formula & space group & case & functional & remark & result \\
\hline
Cu$_{2}$CdGeS$_{4}$ & I$\bar{4}$2m & - & DFT (r2SCAN) & - & net magnetization 0.00 μB/atom \\
magnesium zinc oxide (MgZn$_{3}$O$_{4}$) & Pmn2$_{1}$ & - & r2SCAN+rVV10 & - & modulus of elasticity in shear 42 GPa; modulus of elasticity in tension 116 GPa \\
Ag$_{2}$MnSiSe$_{4}$ & Pc & - & DFT (r2SCAN) & - & highest magnetic moment on any atom 4.28 Bohr magnetons; magnetization 0.00 T; FM stabilisation energy against the most favourable competing order -7 meV per magnetic atom \\
Na2InAlTe4 & I-42m & - & hybrid DFT (HSE06) & - & net magnetization 0.00 μB/atom \\
Zr3IrN & Cmcm & - & DFT (r2SCAN) & - & volume per atom 16.9 Å³/atom \\
LiGeSbSe$_{3}$ & P3m1 & - & r2SCAN+rVV10 & - & modulus of elasticity in shear 25 GPa; modulus of elasticity in tension 64 GPa \\
rock-salt BaO & - & - & a model fitted to full electron-phonon transport (PBEsol, on bands fitted to HSE06's, with spin-orbit coupling) & - & optimised power factor S²σ for hole doping (directional mean, model calibrated on full matrix elements) 6.5 μW/(cm K²) \\
Cu5Zn6V6O26 & P-1 & - & r2SCAN+U & - & integrated molar absorption coefficient of the strongest IR line 3493 km/mol per formula unit; summed intensity of all IR-active modes per unit volume 67.42 km/mol per Å³; relative contribution of the strongest band to the total infrared intensity 10 %; highest Γ-point phonon frequency without LO–TO splitting 948 1/cm \\
magnesium titanium nitride (MgTi$_{3}$N$_{4}$) & Cmmm & - & r2SCAN, at 300 K with vibrations & - & r2SCAN volume at room temperature including vibrational effects 9.66 Å³/atom \\
lithium promethium telluride (LiPmTe$_{2}$) & P3m1 & - & hybrid DFT (HSE06) & - & volume per atom 32.9 Å³/atom \\
copper telluride (Cu$_{2}$Te$_{3}$) & C2/m & - & hybrid DFT (HSE06) & - & E$_{form}$ -0.03 eV atom⁻¹ \\
intermetallic Zr$_{2}$Zn$_{3}$Al & R$\bar{3}$m & - & DFT (PBEsol) & the magnetic order is undecided & net magnetization 0.10 μB/atom \\
AuAsS & P2$_{1}$/m & - & hybrid DFT (HSE06) & - & computed direct gap E$_{g}$^dir 0.75 eV \\
yttrium hafnium nitride (Y$_{3}$HfN$_{4}$) & Cmmm & - & G0W0@r2SCAN & a lower bound & τ$_{h}$ at 2 eV (G₀W₀) 32.9 fs; inelastic mean free path (IMFP) of 2 eV holes from G₀W₀ 13.0 nm \\
silver mercury oxide (Ag$_{2}$HgO$_{2}$) & P4$_{3}$2$_{1}$2 & gap: HSE06, wavelength: 1550, thickness: 500 & r2SCAN with independent particles and HSE06's gap, at 1550 nm & - & refractive index n at 1550 nm (below the direct band gap) 2.59; birefringence Δn at 1550 nm for a photon energy below the direct gap 0.183 \\
intermetallic ScPt$_{2}$In$_{2}$ & Pmmn & - & r2SCAN+rVV10 & - & volume per atom 19.9 Å³/atom \\
rhodium zinc arsenide (Rh$_{4}$Zn$_{3}$As) & Im$\bar{3}$m & - & DFT (r2SCAN) & - & ρ$_{calc}$ 10.57 g/cm³; E$_{hull}$ (compound itself excluded from the hull) 32 meV per atom; cohesion energy 4.11 eV atom⁻¹; density of states at the Fermi energy 0.24 per eV per atom \\
intermetallic Y$_{12}$Ni$_{6}$Zn & Im$\bar{3}$ & - & DFT (r2SCAN) & - & ρ$_{calc}$ 5.44 g/cm³; E$_{hull}$ (compound itself excluded from the hull) 16 meV per atom; cohesion energy 4.42 eV atom⁻¹; density of states at the Fermi energy 1.02 per eV per atom \\
Mg2InSbO6 & R3 & (0001) surface & DFT (r2SCAN) & - & surface energy per unit area 1.08 J/m² \\
intermetallic Mn$_{4}$FeAl$_{5}$ & P4/mmm & (001) face & DFT (r2SCAN) & - & surface energy per unit area 2.11 J/m² \\
barium copper fluoride (Ba$_{2}$CuF$_{6}$) & Cmce & - & r2SCAN+U & - & ρ$_{calc}$ 5.51 g/cm³; E$_{hull}$ (compound itself excluded from the hull) -12 meV per atom \\
MgSb$_{2}$Te$_{4}$ & R$\bar{3}$m & - & r2SCAN+rVV10 & - & ρ$_{calc}$ 5.85 g/cm³; E$_{hull}$ (compound itself excluded from the hull) 17 meV per atom; cohesion energy 2.86 eV atom⁻¹ \\
LaGeBi & Cmcm & - & DFT (r2SCAN) & - & principal plasma energy ratio ħω_p,mid/ħω_p,max 0.88; α$_{sol}$ (flat surface) 42 %; T$_{vis}$ (daylight, 10 nm thick film) 31 %; plasmonic FOM (−Re ε/Im ε) at 633 nm 0.00; reflectance R at λ = 633 nm 50 %; difference in %R between polarizations (λ = 633 nm) 9 points \\
Zn2Sn2Sb3P & C2 & - & strained cells' stresses (r2SCAN+rVV10) & - & longitudinal elastic constant supplied to AMSET 96 GPa \\
Sr$_{2}$MnGe$_{2}$O$_{7}$ melilite & - & - & r2SCAN+U & - & modulus of elasticity in shear 30 GPa; modulus of elasticity in tension 81 GPa \\
intermetallic HgPb$_{7}$ & Fm$\bar{3}$m & - & r2SCAN, from the optical spectrum & - & free-carrier plasma frequency ω$_{p}$ 6.06 eV \\
SnGe$_{2}$Si & P$\bar{4}$m2 & - & DFT (r2SCAN) & - & net magnetization 0.00 μB/atom \\
calcium zinc nitride (Ca$_{4}$Zn$_{2}$N) & I4$_{1}$/amd & - & DFT (r2SCAN) & - & transport spin polarization (negative if minority spins dominate) 0.00 %; lowest plasma frequency ω$_{p}$ along any direction 1.04 eV; ħω_p (largest principal component) 3.09 eV; resistivity × mean free path (ρλ) 30.1 10⁻¹⁶ Ω m²; minimum ρλ over the transport axes 21.8 10⁻¹⁶ Ω m²; resistivity scaling figure of merit ρ$_{0}$ × λ (worst axis) 127.8 10⁻¹⁶ Ω m² \\
cadmium zinc sulfide (Cd$_{3}$ZnS$_{4}$) & Pmn2$_{1}$ & - & r2SCAN+rVV10 & - & E$_{form}$ -0.83 eV atom⁻¹ \\
intermetallic Pd$_{2}$HfIn & Fm$\bar{3}$m & - & DFT (LDA) & - & bulk elastic modulus 178 GPa \\
AgIn$_{2}$AsTe$_{2}$ & Cc & - & hybrid DFT (HSE06) & - & computed band gap 0.69 eV \\
copper magnesium tin telluride (Cu$_{2}$MgSnTe$_{4}$) & I$\bar{4}$2m & pair: Cu Mg & a learned potential & - & lowest energy to swap two atoms with a machine-learned force field (MLFF-optimized cells, not reoptimized by DFT) 0.25 eV; machine-learned potential energy difference, lowest competing ordering minus the given structure, in cells relaxed by that potential and not by DFT (smallest cells, or any size if clearly below that structure) 5 meV per atom \\